r2SCAN+rVV10 predicts that the hexagonal close-packed Os (10-10)/cubic SnTe (100) interface (remark: this method failed a lab check: work of separation) has a work of separation of 2.60 J/m².
r2SCAN with HSE06 band edges predicts that the GaSb (001)/YCu2 interface (remark: this method failed its lab check) has an electron barrier of 0.08 eV and a hole barrier of 0.46 eV.
r2SCAN+rVV10 predicts that I-4 Cu2ZnSnS4(001) on Fm-3m CdO(100) has a work of separation of 0.99 J/m², a shortest distance across of 1.93 Å and an interface dipole of 0.56 eV.
r2SCAN with HSE06 band edges predicts that the Si (001)/Ta5Si3 interface, with Ti segregation (remark: this method failed its lab check) has an electron barrier of 0.45 eV and a hole barrier of 0.67 eV.